DFT results

LAK on r2SCAN geometries run on a-InGaZnO₄ obtained at a quenching rate of 3 K ps⁻¹, In atom (neighbours O at 2.07, 2.16, 2.23 and 2.24 Å; nearest metal In at 3.17 Å; 1.92 Å from the defect) with the most spin in its sphere at an O vacancy holding one H (charge 0; as H on metal; the missing O was bonded to 2 In and 1 Zn; nearest metals In at 1.9 Å, In at 2.1 Å, Zn at 2.1 Å, Ga at 3.3 Å and Zn at 3.4 Å) (remark: not checked against measurements; a learned potential made the glass; it may ionize in a larger cell; the isotropic part lacks core polarization; this form is never the stable one in HSE06) finished: Fermi contact term for ¹¹⁵In = 3525 MHz, ¹¹⁵In HFCC (smallest-magnitude principal component) = 3461 MHz, ¹¹⁵In hyperfine interaction along the principal axis of second-strongest coupling = 3470 MHz, largest-magnitude eigenvalue of the In-115 hyperfine matrix = 3644 MHz